Calculated properties

Sr2HfTiO6 (space group P4/mmm) | SevenNet-l3i5+D3(BJ) (machine-learned potential) | ΔHf: -3.33 eV/atom
MoS2, sheet, +3% biaxial strain in its plane | non-SCC DFTB+LJ (tight binding) (remark: without LO-TO splitting) | maximum zone-center phonon frequency (no LO-TO splitting): 698 cm^-1
LiBiBr4, two-dimensional crystal | HSE06 | computed direct gap Eg,dir: 3.566 eV
Al2PAs (space group P-4m2) | r²SCAN | lowest zone-center optical phonon frequency (negative if imaginary): 94.40 cm^-1
BeCdZnSe3 (space group P3m1, trigonal) | PBEsol | bulk modulus K: 62 GPa
HfTa2NbN4 (space group P-6m2, hexagonal), P-6m2 order with 20% unlike pairs | MACE-MPA-0 (machine-learned potential) | ΔHf: -1.27 eV/atom
Sc2GeSnO7 (space group Cm, monoclinic) | MACE-MPA-0 (machine-learned potential) | VRH shear modulus G: 43.08 GPa | Young's modulus (Voigt–Reuss–Hill average): 115.1 GPa | ν (Hill average): 0.336 | longitudinal wave speed cL in a polycrystal: 6.369 km s⁻¹ | transverse sound velocity vt of the polycrystalline aggregate: 3.165 km s⁻¹ | Debye characteristic temperature from elastic data: 440.8 K
NaSb2NbO6 (space group P4mm, tetragonal) | MACE-MPA-0+D3(BJ) (machine-learned potential) | cell volume per atom: 14.5 Å3/atom